{"formula": "amorphous SiO2 with 4.1 F per nm²", "case": "ligand transfer F* + NbCl5 → Cl* + NbFCl4, which hands Cl to a top Si atom (originally bonded to 3 O and 1 F), 1.45 nm² cell", "xc": "HSE06-D3(BJ)//r2SCAN+rVV10", "remark": "not checked against measurements; one patch of a glass that a learned potential made; the surface is metastable, as it has a lower form", "initial-state adsorption energy E_ads (negative values indicate binding) [eV]": -0.77, "reaction energy at infinite separation of both reactants and products [eV]": 0.33, "reaction energy from the separated reactants to the adsorbed products, before desorption [eV]": -0.18, "desorption energy of the product molecule [eV]": 0.51}